Simulation summary

Crystal & Space group & experiment & Functional & Result \\
\hline
CoNiNa$_{2}$O$_{4}$ & Imma, No. 74 & - & r²SCAN & density ρ 5.05 g cm⁻³; signed distance to the hull of all other phases (positive above) 38 meV/atom; cohesive energy 4.32 eV/atom \\
MgAl2O4 & R3m & MgAl2O4 (Fd-3m): cohesive energy 6.101 eV per atom; MgAl2O4 (spinel, Fd-3m): density 3.59 g/cm³ (specific gravity) & r²SCAN & density ρ 3.47 g cm⁻³; cohesive energy 5.98 eV/atom \\
YZrIrO6 & Pca21 & - & r²SCAN & density ρ 7.02 g cm⁻³; signed distance to the hull of all other phases (positive above) 46 meV/atom; cohesive energy 6.39 eV/atom \\
GaAgTeI$_{2}$ & Cm, No. 8 & - & r²SCAN+rVV10 & density ρ 5.50 g cm⁻³; signed distance to the hull of all other phases (positive above) 8 meV/atom; cohesive energy 2.72 eV/atom \\
ZnCu$_{2}$V & P4/mmm, No. 123 & - & r²SCAN & density ρ 8.12 g cm⁻³; signed distance to the hull of all other phases (positive above) 10 meV/atom; cohesive energy 3.54 eV/atom; DOS at the Fermi level 0.42 per eV per atom \\
Mg$_{5}$B$_{4}$ & R$\bar{3}$m, No. 166 & - & r²SCAN & density ρ 2.23 g cm⁻³; signed distance to the hull of all other phases (positive above) 10 meV/atom; cohesive energy 3.81 eV/atom; DOS at the Fermi level 0.23 per eV per atom \\
IrMgBa$_{2}$O$_{6}$ & Fm$\bar{3}$m, No. 225 & - & r²SCAN & density ρ 7.39 g cm⁻³; signed distance to the hull of all other phases (positive above) -65 meV/atom; cohesive energy 5.31 eV/atom \\
IrGdO$_{3}$ & Imma, No. 74 & - & r²SCAN & density ρ 10.00 g cm⁻³ \\
Nb$_{2}$OS$_{2}$ & I4/mmm, No. 139 & - & r²SCAN+rVV10 & density ρ 4.90 g cm⁻³; signed distance to the hull of all other phases (positive above) 384 meV/atom; cohesive energy 5.90 eV/atom; DOS at the Fermi level 0.61 per eV per atom \\
TiSi$_{3}$ & Imma, No. 74 & - & r²SCAN & density ρ 3.52 g cm⁻³; signed distance to the hull of all other phases (positive above) 56 meV/atom; cohesive energy 5.03 eV/atom; DOS at the Fermi level 0.22 per eV per atom \\
NbMg$_{2}$N$_{3}$ & C2/c, No. 15 & - & r²SCAN & density ρ 4.14 g cm⁻³; signed distance to the hull of all other phases (positive above) -165 meV/atom; cohesive energy 5.28 eV/atom \\
Y$_{5}$C & C2/m, No. 12 & - & r²SCAN & density ρ 4.38 g cm⁻³; signed distance to the hull of all other phases (positive above) 58 meV/atom; cohesive energy 4.85 eV/atom; DOS at the Fermi level 0.61 per eV per atom \\
Mo$_{3}$PN$_{4}$ & R3m, No. 160 & - & r²SCAN+rVV10 & density ρ 7.46 g cm⁻³; signed distance to the hull of all other phases (positive above) 5 meV/atom; DOS at the Fermi level 0.18 per eV per atom \\
YSr$_{4}$CsAs$_{4}$ & P2$_{1}$/c, No. 14 & - & r²SCAN+rVV10 & density ρ 4.43 g cm⁻³; signed distance to the hull of all other phases (positive above) 112 meV/atom; cohesive energy 3.75 eV/atom \\
Ni$_{2}$SiO$_{5}$ & P$\bar{1}$, No. 2 & - & r²SCAN+U & density ρ 4.08 g cm⁻³; signed distance to the hull of all other phases (positive above) 23 meV/atom \\
Pt$_{2}$CoTe$_{4}$ & P3m1, No. 156 & - & r²SCAN+rVV10 & density ρ 9.87 g cm⁻³; signed distance to the hull of all other phases (positive above) 15 meV/atom; cohesive energy 4.24 eV/atom; DOS at the Fermi level 0.48 per eV per atom \\
Ga$_{4}$ScN$_{5}$ & Pmn2$_{1}$, No. 31 & - & r²SCAN & density ρ 5.70 g cm⁻³; signed distance to the hull of all other phases (positive above) 62 meV/atom; cohesive energy 4.83 eV/atom \\
ThGaSi & Imma & - & r²SCAN & density ρ 8.53 g cm⁻³; signed distance to the hull of all other phases (positive above) 9 meV/atom; cohesive energy 5.16 eV/atom; DOS at the Fermi level 0.58 per eV per atom \\
Sn$_{6}$Sr & R$\bar{3}$m, No. 166 & - & r²SCAN+rVV10 & density ρ 5.49 g cm⁻³; signed distance to the hull of all other phases (positive above) 39 meV/atom; cohesive energy 3.48 eV/atom; DOS at the Fermi level 0.05 per eV per atom \\
Mo$_{3}$SnSiN$_{5}$ & P1, No. 1 & - & r²SCAN+rVV10 & density ρ 6.45 g cm⁻³; signed distance to the hull of all other phases (positive above) 36 meV/atom; cohesive energy 5.76 eV/atom; DOS at the Fermi level 0.07 per eV per atom \\
CdGeN$_{2}$ & I$\bar{4}$2d, No. 122 & - & r²SCAN+rVV10 & density ρ 6.84 g cm⁻³; signed distance to the hull of all other phases (positive above) 8 meV/atom; cohesive energy 3.90 eV/atom \\
Mn$_{3}$GeP$_{4}$ & Cm, No. 8 & - & r²SCAN & density ρ 3.70 g cm⁻³; signed distance to the hull of all other phases (positive above) 212 meV/atom; cohesive energy 3.62 eV/atom; DOS at the Fermi level 0.26 per eV per atom \\
MgGeO$_{3}$ & Cc, No. 9 & MgGeO3 (ilmenite, R-3): density 4.97 g/cm³ & r²SCAN & density ρ 3.46 g cm⁻³; signed distance to the hull of all other phases (positive above) 88 meV/atom; cohesive energy 5.09 eV/atom \\
BiSbS & P$\bar{3}$m1, No. 164 & - & r²SCAN+rVV10 & density ρ 7.02 g cm⁻³; signed distance to the hull of all other phases (positive above) 32 meV/atom; cohesive energy 3.03 eV/atom; DOS at the Fermi level 0.11 per eV per atom \\
GeVO$_{4}$ & Cmmm, No. 65 & - & r²SCAN+U & density ρ 5.43 g cm⁻³; signed distance to the hull of all other phases (positive above) 6 meV/atom \\
Hf$_{3}$O$_{4}$ & C2/c, No. 15 & - & r²SCAN & density ρ 10.76 g cm⁻³; signed distance to the hull of all other phases (positive above) 93 meV/atom; cohesive energy 7.52 eV/atom; DOS at the Fermi level 0.18 per eV per atom \\
Ga3SbAs2 & C2 & - & r²SCAN+rVV10 & density ρ 5.46 g cm⁻³; signed distance to the hull of all other phases (positive above) 18 meV/atom; cohesive energy 3.35 eV/atom \\
Hf$_{3}$O$_{4}$H$_{4}$ & P2/c, No. 13 & - & r²SCAN & density ρ 10.32 g cm⁻³; signed distance to the hull of all other phases (positive above) 32 meV/atom; cohesive energy 5.83 eV/atom; DOS at the Fermi level 0.01 per eV per atom \\
SiS2 & P42/nmc & SiS2 (Ibam): cohesive energy 4.21 eV per atom (heats of formation); SiS2 (orthorhombic, Ibam): density 2.04 g/cm³ & r²SCAN & density ρ 2.33 g cm⁻³; signed distance to the hull of all other phases (positive above) 75 meV/atom; cohesive energy 4.21 eV/atom \\
ScAs$_{3}$S$_{6}$ & R3, No. 146 & - & r²SCAN+rVV10 & density ρ 2.92 g cm⁻³; signed distance to the hull of all other phases (positive above) 78 meV/atom; cohesive energy 3.79 eV/atom \\
Sn$_{2}$Au$_{7}$C & P$\bar{1}$, No. 2 & - & r²SCAN & density ρ 14.19 g cm⁻³; signed distance to the hull of all other phases (positive above) 45 meV/atom; cohesive energy 3.82 eV/atom; DOS at the Fermi level 0.28 per eV per atom \\
Rh$_{2}$Co$_{3}$Fe$_{3}$ & Cm, No. 8 & - & r²SCAN & density ρ 9.28 g cm⁻³; cohesive energy 4.98 eV/atom; DOS at the Fermi level 0.73 per eV per atom \\